Calculated properties

thermal Mo ALD on Mo(110) using sequential pulses of CpMo(CO)2(allyl), O2 and NH3, doses: 10 Pa for 2 s then 100 Pa for 10 s then 100 Pa for 10 s, with 5 s purges by a mean-field microkinetic model on RPBE//rev-vdW-DF2 (worse than guessing on published processes) (remark: this model missed its lab check; the precursor already loosens a ligand as it lands; the model has no sink for the precursor's carbon, so any that stays limits growth; saturation is unsure, as dense layers rebuild the surface; no growth of Mo, with solid Mo4O11 favoured; that may be false, as this functional puts deposition too far uphill) → net growth per cycle (GPC) of Mo at 100 °C 0.00 atoms/nm², net growth per cycle (GPC) of Mo at 200 °C 0.00 atoms/nm²
thermal ALD of MoSi2 on Si-terminated tetragonal MoSi2(112) from Mo(N(CH3)2)4, then SiH3N(CH3)2, doses: 10 Pa for 2 s then 100 Pa for 10 s, with 5 s purges by a mean-field microkinetic model on r2SCAN+rVV10//rev-vdW-DF2 (worse than guessing on published processes) (remark: this model missed its lab check; growth from the precursor alone may be false; the model has no sink for the precursor's carbon, so any that stays limits growth; saturation is unsure, as dense layers rebuild the surface; no growth of MoSi2, with solid Si3N4 favoured; that may be false, as this functional puts deposition too far uphill) → net growth per cycle (GPC) of Mo at 100 °C 0.00 atoms/nm², net growth per cycle (GPC) of Si at 100 °C 0.00 atoms/nm²